At the a study of an altermagnet's splitting in HSE06 (with r2SCAN+U's k-mesh correction) level, TiTcO4 (space group I4_1md) (remark: from a coarse k-mesh) shows a mean altermagnetic splitting in HSE06 of 0.157 eV.
At the a study of an altermagnet's splitting in HSE06 (with PBEsol's k-mesh correction) level, LiLaTc2O6 (space group Pmc2_1) (remark: from a coarse k-mesh) shows a mean altermagnetic splitting in HSE06 of 0.022 eV.
According to a test of r2SCAN+U's magnetic order (no splitting calculated), AlCrO3 (space group R32) has a mean altermagnetic splitting in HSE06 of 0.000 eV.
According to a test of r2SCAN+U's magnetic order (no splitting calculated), CdFeF5 (space group C2/c) has a mean altermagnetic splitting in HSE06 of 0.000 eV.